Computed values

Compound & Case & Theory & Remark & Ionization energy [eV] \\
\hline
CrFeBr6 & 2D form, both in-plane lattice constants changed by -1.6% & revPBE & not the ground state & 6.17 \\
Ge2NBr & 2D form, with the lattice vectors of Ge2NI & DFT-PBE & - & 5.39 \\
tungsten(IV) telluride & 2D form & PBE0@PBE & - & 5.21 \\
SnBiSbTe4 & sheet & DFT-PBE & - & 5.06 \\
W2S3Se & 2D form & DFT-PBE & doubtful & 5.29 \\
hafnium trisulphide & 2D form & DFT-PBE & - & 6.15 \\
PTeAsSe2 & 2D form & rev-vdW-DF2 & doubtful & 4.83 \\
indium(II) selenide & 2D form, both in-plane lattice constants changed by +1.5% & PBE+D3(BJ)+SOC & - & 5.83 \\
InSbTe3 & 2D form, both in-plane lattice constants changed by -1.5% & DFT-PBEsol & doubtful & 4.68 \\
BiAsSe2Te & sheet & RPBE & doubtful & 5.58 \\
stannic selenide & 2D form & hybrid DFT (HSE06) & - & 6.58 \\
NaGaI4 & sheet, on the lattice of NaAlI4 & DFT-PBE & - & 6.04 \\
WMoS4 & 2D form & DFT-PBEsol & - & 5.88 \\
MoW3Se8 & 2D form & DFT-PBEsol & - & 5.20 \\
Re2HfMoS4Se4 & sheet & DFT (LDA) & doubtful & 5.34 \\
As4P3I3 & 2D form, both in-plane lattice constants changed by +4% & PBEsol+D3 & doubtful & 5.48 \\